Computed values

1. tetragonal RhZn₂In [I4/mmm]: DFT-r2SCAN volume-normalised absorption cross-section of a small spherical particle in water over 400–700 nm 13 μm²/μm³, volume-normalised absorption cross-section of a small spherical particle in water over 700–1350 nm 6.3 μm²/μm³
2. tetragonal HfVO₄ [I4₁md]: r2SCAN+U NV (300 K) 3.4e+20 per cm³, separation of the two highest valence bands in the VBM spin channel 0.00 eV, E_VBM − E_VBM(opposite spin) 0.82 eV
3. monoclinic FeRuTe₄ [P2/m]: DFT-HSE06 calculated smallest direct gap 1.54 eV, calculated SOC-corrected band gap 1.01 eV, calculated smallest same-k valence-to-conduction gap with SOC 1.49 eV
4. orthorhombic Ca₂Pd₂Pt₆P [Amm2]: DFT-r2SCAN electronic density of states at the Fermi level N(EF) 0.40 per eV per atom
5. trigonal TmYO₂(CN₂) [P3m1]: DFT-r2SCAN mean atomic volume 13.5 Å^3/atom
6. monoclinic KHPO₃F [P2₁]: r2SCAN shifted to the HSE06 gap static index of refraction (electronic only) 1.47, electronic dielectric constant 2.15, real refractive index (589 nm) 1.48, birefringence in the long-wavelength limit 0.033, optical birefringence at 589 nm 0.034, constringence 90
7. triclinic SrSn₄Se₆ [P1]: r2SCAN+rVV10 K0 24 GPa
8. tetragonal Pr₂Ni₂Cd [P4/mbm]: DFT-r2SCAN Pr 5d projected DOS at the Fermi level (states/eV per Pr atom) 0.81, Ni 3d projected DOS at the Fermi level (states/eV per Ni atom) 0.40, Cd 4d projected DOS at the Fermi level (states/eV per Cd atom) 0.008
9. trigonal WSeS [P3̄m1]: r2SCAN+rVV10 shifted to the HSE06 gap RI at 589 nm (polarization ⊥ c) 4.54, n (E ∥ c, λ = 589 nm) 3.16
10. triclinic Tl₂MnScO₆ [P1]: DFT-r2SCAN hole effective mass mh* at 15° from the b* axis 4.1 m₀, hole effective mass mh* at 12° to the [101] axis 14 m₀, hole effective mass mh* at 18° to the [101̄] axis 16 m₀
11. monoclinic Sr₂Ag₂US₆ [C2/m]: r2SCAN + spin-orbit coupling magnitude of the valence-band spin splitting 0.00 meV, valence-band spin-splitting strength αv 0.00 eV Å, magnitude of the conduction-band spin splitting 0.00 meV, conduction-band spin-splitting constant α 0.00 eV Å
12. Ca2Ag7Al3 [P2/m]: DFT-r2SCAN L* 85, a* value 1, b* value 16, chroma C* 16
13. monoclinic MgV₂Ir₃Sb₃ [Cc]: DFT-r2SCAN shortest V–Ir distance 2.50 angstrom, shortest Ir–Sb distance 2.58 angstrom, shortest Mg–Ir distance 2.74 angstrom
14. orthorhombic AlAsO₄ [C222₁]: DFT-r2SCAN C44 45.0 GPa, C55 44.7 GPa, C66 19.6 GPa
15. monoclinic La₆Ir₂PtAu₃ [C2/m]: DFT-r2SCAN C11 102 GPa, C12 48.2 GPa, C13 52.5 GPa, C22 102 GPa, C23 52.6 GPa, C33 86.9 GPa
16. rhombohedral NaY₂US₆ [R3]: r2SCAN+rVV10 magnitude of the U spin magnetic moment with spin-orbit coupling 1.08 μB, net spin moment with SOC 0.93 μB per formula unit